formula; system; method; remark; result
clean Rh(111); inhibitor layer of (dimethylamino)trimethylsilane (bound by SiMe3(NMe2) → SiC5H14N* + ½ H2), 0.99 nm² cell; r²SCAN+rVV10; this method missed its lab check on layers' densities and losses; saturation coverage (until sites run out or further molecules gain over 1.0 eV less than the first) 2.0 molecules per nm²
clean Pt(111); "MoO2Cl2 adsorbed on a full inhibitor layer of acetic acid (bound by AcOH → C2H3O2* + ½ H2; 7.2 per nm²), less one molecule per cell,, 1.67 nm² cell, gas at 10 Pa"; transition-state theory on r²SCAN+rVV10; "not checked against measurements; with estimated vibrations"; log10 of the equilibrium fractional coverage by the intact molecule, ignoring reactions (400 °C) -7.7